1. RbTe in P-62m, at 1 GPa: HSE06 calculated electronic band gap 1.14 eV
2. RuIr2Co2 in P-3m1, spins parallel: PBEsol+SOC calculated electronic band gap 0.00 eV
3. Ga2GeS5 in Cmcm: HSE06 lowest photon energy hν with α ≥ 10 μm⁻¹ 2.798 eV, R at 589 nm 22.02 %, index of refraction at 589 nm 2.768, extinction coefficient at 589 nm 0.007, index of refraction at 193 nm 1.952, extinction coefficient at 193 nm 1.548
4. rhombohedral Ti-Mo-Ni compound TiMo₂Ni in R3̄m, #166: r2SCAN-L N(E) within ~0.2 eV of EF 1.310 states/eV per atom, average Fermi velocity 2.578 10⁵ m/s
5. Nb4CrFe3 in P4/mmm: PBEsol volume 14.0 Å3/atom
6. WCl3Br in C2/m, at 2 GPa: rev-vdW-DF2 calculated electronic band gap 0.00 eV
7. monoclinic calcium lanthanum yttrium telluride CaLaY₂Te₄ in P2/m, #10, +0.8% uniaxial strain parallel to [001]: rev-vdW-DF2 volume 31.1 Å3/atom
8. trigonal Ni-Ag-Cu-In compound NiAgCu₂In₂ in P3m1, #156: PBEsol bulk modulus K 123 GPa
9. trigonal tin platinum telluride SnPt₃Te₈ in P3̄m1, #164, biaxially strained by +1% in the (0001) plane: HSE06+D3(BJ) N(E) within ~0.4 eV of EF 0.279 states/eV per atom
10. ScInTa2O8 in P2: PBEsol (remark: doubtful) orientationally averaged effective hole mass (harmonic average) 2.713 m0
11. InSb in P63/mmc, at 1 GPa: HSE06 calculated electronic band gap 0.00 eV [observed: InSb (sphalerite, F-43m) at ambient pressure: band gap 0.17 eV (300 K, direct)]
12. monoclinic C₂₂H₁₄N₂ in P2₁/c, #14, under 1 GPa pressure: LDA calculated electronic band gap 2.11 eV